DFT results

r2SCAN+D3(BJ) predicts that Ti2TaGe6 (C222, No. 21) has a volume per atom of 16 Å3/atom.